First-principles data

NaCoF3 [Cmcm], (110) surface, 11.4 Å film
functional: HSE06
net moment: 0.60 μB per atom

Pb2HfRuO6 [I4/m], (100) surface, 11.3 Å film
functional: HSE06
net moment: 0.20 μB per atom

Fe$_4$Co$_8$InGa$_3$ [Pm$\bar{3}$m]
functional: OFR2
net moment: 1.26 μB per atom

MnCuGa [P$\bar{6}$m2], (11$\bar{2}$0) facet, film thickness 8.1 Å
functional: HSE06
net moment: 1.33 μB per atom

CoPt [I41/amd], (110) surface, 9.2 Å film
functional: PBEsol
net moment: 1.17 μB per atom

K$_2$NaCrH$_6$ [Fm$\bar{3}$m], (110) facet, film thickness 5.7 Å
functional: r²SCAN
net moment: 0.30 μB per atom

Ti$_2$CoGa$_3$ [P6$_3$/mmc], (10$\bar{1}$0) facet, film thickness 13.0 Å
functional: LDA
net moment: 0.13 μB per atom

GdPdIn [P$\bar{6}$2m], (10$\bar{1}$0) facet, film thickness 6.6 Å
functional: PBEsol+SOC
net moment: 2.41 μB per atom

CoIn$_5$ [I4/mcm], (100) facet, film thickness 3.5 Å
functional: HSE06
remark: doubtful
net moment: 0.25 μB per atom

CoOsF$_6$ [R$\bar{3}$]
functional: PBEsol+SOC
net moment: 0.58 μB per atom

MnCo$_3$Al$_2$ [P4/mmm], (101) facet, film thickness 5.4 Å
functional: PBEsol
net moment: 0.85 μB per atom

BiMnSe$_3$ [P2$_1$/m]
functional: LDA
net moment: 0.64 μB per atom

ZrNbMn$_4$ [P$\bar{3}$m1], (10$\bar{1}$0) facet, film thickness 4.2 Å
functional: r2SCAN+rVV10
net moment: 2.17 μB per atom

InMnF$_3$ [Ama2]
functional: optB88-vdW
remark: not the ground state
net moment: 1.00 μB per atom

SmNi₂Si₂ [I4/mmm]
functional: N12
net moment: 1.14 μB per atom

Sc3Ir2Co [Cmmm], (010) surface, 13.4 Å film
functional: PBEsol
net moment: 0.00 μB per atom

ordered Zr$_{0.5}$Ti$_{0.5}$Mn$_2$, film, in (10$\bar{1}$0) orientation,, ≈12 Å thick, Mn → Co substitution at the outermost Mn sites
functional: PBEsol
remark: doubtful
net moment: 0.06 μB per atom

Co$_4$Pt$_4$Ni [I4/mmm]
functional: vdW-DF-C09
net moment: 0.97 μB per atom

PtNi$_2$Cu$_3$ [R$\bar{3}$m]
functional: PBEsol
net moment: 0.12 μB per atom

Co$_3$Pt$_4$Ni [I4/mmm], (100) facet, film thickness 3.8 Å
functional: PBEsol
net moment: 1.11 μB per atom

Sc$_5$Co$_4$Sn [P4/mmm], (110) facet, film thickness 4.3 Å
functional: r²SCAN
net moment: 0.34 μB per atom

Ti$_4$VPd$_3$ [P4/mmm], (110) facet, film thickness 10.2 Å
functional: PBEsol
net moment: 0.21 μB per atom

CoPt$_7$ [Fm$\bar{3}$m]
functional: PBEsol+SOC
net moment: 0.42 μB per atom

Rb$_2$LiCrI$_6$ [P$\bar{3}$m1], (10$\bar{1}$0) facet, film thickness 20.5 Å
functional: HISS
net moment: 0.30 μB per atom

Ag2CrGaF8 [Cmmm], (010) surface, 11.4 Å film
functional: LDA
net moment: 0.25 μB per atom

FeCo$_5$ [P4/mmm]
functional: vdW-DF-C09
net moment: 1.70 μB per atom

MoPt$_6$Ni$_5$, film, in (001) orientation,, approximately 11 Å in thickness, {110}-oriented in the parent tetragonal frame, iron in place of the outermost nickel
functional: optPBE-vdW
net moment: 0.60 μB per atom

SrMnPdAs$_2$ [I$\bar{4}$m2], (100) facet, film thickness 6.2 Å
functional: HSEsol
net moment: 0.75 μB per atom

Ni$_5$Si [Pmmn]
functional: WC
net moment: 0.06 μB per atom

VNbO$_4$ [P$\bar{4}$2$_1$m], (100) facet, film thickness 9.4 Å
functional: r²SCAN
net moment: 0.33 μB per atom

Na3CoO2 [P42/mnm], (100) surface, 9.3 Å film
functional: HSE06
net moment: 0.33 μB per atom

Ti$_2$Ag$_3$ [P4/nmm], (110) facet, film thickness 9.4 Å
functional: PBEsol
net moment: 0.24 μB per atom